Computed values

DFT-HSE06 gives a Nb interstitial defect (Nbᵢ) in diamond cubic silicon (Fd3̄m) (charge +2, spin 3/2, about Td symmetry, nucleus: Nb with 10 Si at 2.49 to 2.79 Å, part of the defect and with the most spin) (remark: transition-metal guests' couplings missed their lab check; sensitive to the k-mesh; the orbital term is left out, and may be large) an axial ⁹³Nb hyperfine coupling b (A∥ = a + 2b) of 0.00 MHz.